{"formula": "LaIr2GaGe", "sg": "P4/nmm, tetragonal", "xc": "DFT (r2SCAN)", "N_4p(E_F) of Ge in states/(eV·Ge atom)": 0.25}